Simulation summary

We ran r2SCAN meta-GGA on Tl2YNpO8 in Cmmm and found that its formation energy from the elements is -2.08 eV/atom.
When Li4TcH6 in C2/c is calculated with r2SCAN meta-GGA, the formation energy from the elements is -0.34 eV/atom.
We ran r2SCAN meta-GGA on Sr2Au4Zn3Si in P-4m2 and found that its formation energy from the elements is -0.54 eV/atom.
We ran r2SCAN meta-GGA on PdSnGe in F-43m and found that its formation energy from the elements is -0.21 eV/atom.
We ran r2SCAN meta-GGA on VFeRuSi in F-43m and found that its formation energy from the elements is -0.47 eV/atom.
We ran r2SCAN meta-GGA on Co2AgZn9 in P4/mmm and found that its formation energy from the elements is -0.01 eV/atom.
We ran r2SCAN+U on Mn6O5F7 in P1 and found that its formation energy from the elements is -2.43 eV/atom.
When AgPtF6 in C2/c is calculated with r2SCAN meta-GGA, the formation energy from the elements is -1.47 eV/atom.
When Mg4Rh5Ir in P4/mmm is calculated with r2SCAN meta-GGA, the formation energy from the elements is -0.30 eV/atom.
We ran r2SCAN meta-GGA on Cr2OSe in P2_1/m and found that its formation energy from the elements is -1.21 eV/atom.
We ran r2SCAN+U+rVV10 on V6O5F19 in P1 and found that its formation energy from the elements is -2.73 eV/atom.
When YPd5Ga7 in Imm2 is calculated with r2SCAN meta-GGA, the formation energy from the elements is -0.61 eV/atom.
We ran r2SCAN+U on CsSrPuCl6 in P-31c and found that its formation energy from the elements is -2.54 eV/atom.
When Sr2Mn2Si2C in C2/m is calculated with r2SCAN meta-GGA, the formation energy from the elements is -0.30 eV/atom.
When SrCuAs2 in Cmcm is calculated with r2SCAN meta-GGA, the formation energy from the elements is -0.71 eV/atom.
We ran r2SCAN meta-GGA on Pd4CuAu4 in I4/mmm and found that its formation energy from the elements is -0.10 eV/atom.
We ran r2SCAN meta-GGA on Tl2BaP4O12 in I-4 and found that its formation energy from the elements is -2.35 eV/atom.
We ran r2SCAN meta-GGA on Sc3HfZr4 in Pmm2 and found that its formation energy from the elements is 0.05 eV/atom.
We ran r2SCAN meta-GGA on Mn3Ni2RhAs3 in Amm2 and found that its formation energy from the elements is -0.44 eV/atom.
When C10H10N4O6Zn in P2_1/c is calculated with r2SCAN+rVV10, the formation energy from the elements is -0.43 eV/atom.
When AmMgH4 in Cmc2_1 is calculated with r2SCAN meta-GGA, the formation energy from the elements is -0.43 eV/atom.
We ran r2SCAN meta-GGA on Tb3WB7 in Cmcm and found that its formation energy from the elements is -0.63 eV/atom.
We ran r2SCAN+rVV10 on CsCeAgS3 in Cmcm and found that its formation energy from the elements is -1.55 eV/atom.
We ran r2SCAN+rVV10 on Fr2HF in I4_1/amd and found that its formation energy from the elements is -1.52 eV/atom.
When PtAgIn4 in P4/mmm is calculated with r2SCAN meta-GGA, the formation energy from the elements is -0.33 eV/atom.
When Mg2Ni3Si in R-3m is calculated with r2SCAN meta-GGA, the formation energy from the elements is -0.44 eV/atom.
We ran r2SCAN+rVV10 on PbPdNpSe3 in P2_1/m and found that its formation energy from the elements is -1.02 eV/atom.
We ran r2SCAN meta-GGA on Mg3RhCu in Cmcm and found that its formation energy from the elements is -0.26 eV/atom.
When C16H17ClN4OS in P-1 is calculated with r2SCAN+rVV10, the formation energy from the elements is -0.08 eV/atom.
When Li2PaSe3 in Immm is calculated with r2SCAN+rVV10, the formation energy from the elements is -1.54 eV/atom.
When CsLiZrSe3 in P2_1/m is calculated with r2SCAN+rVV10, the formation energy from the elements is -1.59 eV/atom.
We ran r2SCAN meta-GGA on Ca2(CN2)Cl2 in C2/m and found that its formation energy from the elements is -1.78 eV/atom.